{"compound": "SrCaPb2Te4", "space_group": "P2/m", "system": "neutral Te vacancy defect (next to 1 Ca, 3 Pb and 2 Sr), 32 atoms per supercell, pure elements as reference", "method": "r2SCAN+SOC", "remark": "doubtful: it includes the strain energy of another functional's geometry", "defect formation enthalpy ΔH_f [eV]": 2.9}
{"compound": "Sc2GaSn3", "space_group": "I41/amd", "method": "HSE06 hybrid DFT", "density of electronic states g(E) within roughly 0.4 eV on either side of the Fermi level [states/eV per atom]": 0.384}